DFT-r2SCAN gives Fe5Pd (Cmmm) a largest local moment of 3.13 Bohr magnetons, a saturation magnetization of 2.27 T, a magnitude of the spin polarization at the Fermi level of 54 % and a min(E_non-FM) − EFM of 148 meV per magnetic atom.
DFT-r2SCAN predicts that Zr4Zn2O (C2/m) has an electrical resistivity due to phonon scattering at 300 K in the direction of highest conductivity (r²SCAN plus any spin-orbit coupling correction) of 49.43 μΩ-cm.
DFT-HSE06 predicts that InS3Sc (Cmc21, no. 36) has a low-frequency dielectric constant of 10.1.
r²SCAN, an upper bound gives BeCdS2 (I-42d, no. 122) an E_nonpolar − E_polar of 0.0 meV/atom and a polarization switching barrier of 0.0 meV/atom.
DFT-r2SCAN predicts that PbPt (P63/mmc, no. 194) has a density ρ of 14.97 g/cm³, an E_compound − E_competing phases of -60 meV/atom, an energy of cohesion of 4.56 eV per atom and a N(EF) of 0.48 per eV per atom.
DFT-r2SCAN gives ordered Hf0.5Zr2.5Zn2 (P4mm, no. 99) an incompressibility of 110 GPa.
DFT-r2SCAN predicts that the (010) surface of MgCd2Se3 (Imm2) has an IP of 6.29 eV.
r²SCAN with independent particles and HSE06's gap, at long wavelengths gives GeO5SnSr (C2/c, no. 15) an IPA birefringence Δn(0) in the static limit of 0.037 and a zero-frequency IPA refractive index n(0) of 1.80.
DFT-r2SCAN gives CIPS (CuInP2S6) (Cc) an incompressibility of 25 GPa.
DFT-r2SCAN gives LaO4Sb (P21/c, no. 14) (nonmagnetic calculation) a calculated smallest direct band-gap energy Eg,dir of 3.52 eV.
r²SCAN+U, quasi-harmonic to first order predicts that NiO (Fm-3m, no. 225) has an orientation-averaged CLTE at 300 K calculated with r²SCAN+U of 9.8 ppm/°C, a mean linear thermal expansion coefficient from 300 to 1000 K calculated with r2SCAN+U of 11.3 ppm/°C, a r2SCAN+U Grüneisen parameter γ at 300 K of 1.66 and a r2SCAN+U thermal pressure coefficient at 300 K of 6.03 MPa/K. As measured, it has a linear thermal expansion coefficient of 13.5 10⁻⁶/K (NaCl type, mean coefficient on heating, labelled alpha-1000). As measured, NiO (trigonal, R-3m) has a Grüneisen parameter of 1.391 (single crystal, 296 K, ultrasonic pulse).
DFT-r2SCAN predicts that Be2Se3Zn (Cc, no. 9) has a lattice thermal conductivity along the most conductive direction at 300 K (BTE, r2SCAN) of 20.37 W/m·K.
phonons alone in r²SCAN, at 300 K predicts that Ge2Nb3 (P4/mbm, no. 127) has an electron λ_mfp (300 K, r2SCAN) of 2.7 nm.
Boltzmann equation in r²SCAN predicts that Ge2O6Ti (C2/c, no. 15) has a coherence fraction κC/(κP + κC) at 300 K from r2SCAN BTE calculations of 13.75 %, a r2SCAN anisotropy ratio (max/min) of the lattice thermal conductivity κL at 300 K of 1.96, a smallest principal value of the lattice thermal conductivity tensor at 300 K calculated with the r²SCAN functional of 2.48 W/m·K, a mean phonon Γ/ω (r2SCAN, 300 K) of 2.7 % and an average lattice thermal conductivity at 300 K from the Boltzmann transport equation with r2SCAN of 3.36 W/m·K.
DFT-HSE06 predicts that NaNb3O6 (Immm, no. 71) has a calculated smallest direct band-gap energy Eg,dir of 0.76 eV.
G0W0 from r²SCAN gives Mg3ZnSe4 (P-43m) (start: r²SCAN) a minimum over k of Ec(k) − Ev(k) in r2SCAN-based G0W0 of 4.00 eV and an energy difference between the lowest direct and fundamental quasiparticle gaps (G₀W₀, r²SCAN starting point) of 0.00 eV.
r²SCAN0 gives La5Si3O13 (P63/m) a calculated E_gap of 1.59 eV.
HSE06, on the structure from r²SCAN, of the electrons alone, at long wavelengths predicts that Ba5O(AsO4)3 (P63/m) has a Δn of 0.012 and a refractive index of 1.692.
Boltzmann equation in r²SCAN+U, with Nb's mass set to 180.9 gives CrNbO4 (C2/m, no. 12) (temperature: 300, mass of: Nb, mass: 180.9) (remark: without scattering by spins) a κl,avg (300 K, BTE, r2SCAN+U, mass of one element modified) of 20.48 W/m·K, a largest eigenvalue of the κl tensor at 300 K (Peierls–Boltzmann equation, r2SCAN+U, mass of one species rescaled) of 29.13 W/m·K, a κ_lat along the lowest-conductivity axis (T = 300 K, BTE, r²SCAN+U, mass of one atomic species changed) of 15.32 W/m·K, a ratio of highest to lowest directional lattice thermal conductivity at 300 K from the Boltzmann transport equation with r2SCAN+U and a modified atomic mass for one element of 1.90, a directionally averaged lattice thermal conductivity of the isotopically pure crystal at 300 K from the Boltzmann transport equation using r²SCAN+U, with an altered atomic mass for one element of 20.51 W/m·K and a r²SCAN+U phonon BTE thermal conductivity in the a direction at 300 K with a modified mass for one atomic species of 16.15 W/m·K.
DFT-r2SCAN gives Y4Se3S (I4/mmm) a shear elastic modulus of 41 GPa and a Young's modulus E of 105 GPa.
DFT-r2SCAN predicts that ordered Hf2.5Zr0.5C2 (C2/m, no. 12) has an intraband plasma energy at the r2SCAN level of 2.73 eV, a line resistivity at 8 nm linewidth and 300 K (square cross-section, r2SCAN) of 60.5 μΩ-cm, a phonon-limited resistivity at 77 K from the Ziman formula (r2SCAN) of 11.77 μΩ-cm, a τ_Drude (300 K, r2SCAN) of 7.7 fs, a r2SCAN phonon-limited TCR at 300 K of 0.418 % per K and a maximum-to-minimum directional resistivity ratio from the r²SCAN functional of 3.70.
r²SCAN+rVV10 predicts that a CuAu-ordered In0.5Al0.5As(001) slab has a surface energy of 1.02 J/m².
HSE06+D3 predicts that Bi2O9Si3 (P63/m, no. 176) has a calculated smallest direct band-gap energy Eg,dir of 5.14 eV, a density ρ of 5.72 g/cm³ and an E_compound − E_competing phases of 3 meV/atom.
DFT-r2SCAN predicts that GeS3Y4 (Pm-3m, no. 221) has a cell volume per atom of 22.3 Å³/atom.
DFT-r2SCAN predicts that Co3Ga9Gd2 (Cmcm, no. 63) (remark: the magnetic order is undecided) has a net magnetic moment μ of 0.00 Bohr magnetons per atom.
DFT-r2SCAN predicts that Ca3Au (Pnma) has a calculated E_gap of 0.00 eV.
r²SCAN+U+rVV10 predicts that Cu3MgO14V4 (P1, no. 1) (remark: without scattering by spins) has a lattice thermal conductivity along the a axis at 300 K from the Boltzmann transport equation with r2SCAN+U of 1.11 W/m·K, a lattice contribution to the thermal conductivity along b at 300 K (Peierls–Boltzmann equation, r2SCAN with a Hubbard U correction) of 1.17 W/m·K, a lattice thermal conductivity along the c axis at 300 K (BTE, r2SCAN+U) of 1.41 W/m·K, a κl,avg (300 K, isotopically pure, BTE, r²SCAN+U) of 1.17 W/m·K and a r2SCAN+U Boltzmann-transport lattice thermal conductivity κl along the highest-κ direction at 300 K of 1.43 W/m·K.
Boltzmann equation in r²SCAN predicts that Gd3O6Y (R-3, no. 148) has a coherence fraction κC/(κP + κC) at 300 K from r2SCAN BTE calculations of 3.68 % and a mean phonon Γ/ω (r2SCAN, 300 K) of 1.7 %.
DFT-r2SCAN gives BaCuScTe3 (Cmcm, no. 63) a r2SCAN electronic dielectric constant of 9.46.
Boltzmann equation in r²SCAN+U predicts that VO (Pmmn) has a coherence fraction κC/κL at 300 K (r2SCAN+U, BTE) of 0.17 % and a mean relative phonon linewidth at 300 K (BTE, r2SCAN+U) of 0.53 %.
DFT-r2SCAN gives Mo3Si4 (I4/mmm, no. 139) a shear elastic modulus of 81 GPa and a Young's modulus E of 216 GPa.
AMSET without the carriers' screening of phonons (r²SCAN's bands fitted to HSE06's, with spin-orbit coupling) gives CuKS3Zr (Cmcm, no. 63) a POP share of the total hole scattering rate at 600 K (pure crystal) of 98 %, a thermoelectric power factor (PF) anisotropy ratio, best/worst axis, with hole doping optimized for the best axis (AMSET, T = 600 K) of 526.3, an AMSET best-axis power factor S²σ at optimal hole doping at 600 K of 7.2 μW/(cm K²), an AMSET-predicted p-type electrical conductivity at a carrier density of 10¹⁹ cm⁻³ and T = 600 K of 9 S/cm and an AMSET carrier mobility at a p-type doping level of 10¹⁹ cm⁻³ and T = 600 K of 6 cm2/V·s.